Calculated properties

Y on Al's site next to Zr on Al's site in wurtzite AlN [P63mc] (charge -1, spin 1, about Cs symmetry, nucleus: Zr with 5 N at 2.10 to 2.79 Å, part of the defect and with the most spin) was studied in PBEsol on HSE06 geometries (remark: not checked against measurements; sensitive to the k-mesh), where its ⁹¹Zr quadrupole coupling constant C$_{Q}$ equals -30.6 MHz.
Within HSE06-D3(BJ)//r2SCAN+rVV10, the reaction Zr(N2H4)2* + 4 F* → Zr vacancy + ZrF4(N2H4)2(g) at a top Zr atom (originally bonded to 6 F; already out on the surface, 6.4 Å from its lattice site) on F-terminated m-ZrO$_{2}$($\bar{1}$11) (18.0 F nm⁻²) (in a rebuilt form of the surface, 1.33 nm² cell) (remark: not checked against measurements; includes a rearrangement of the surface; the surface has many rebuilt forms, and lower ones may exist; the surface is metastable, as it has a lower form) is found to have a desorption energy (E$_{des}$) of the etch product of 3.63 eV.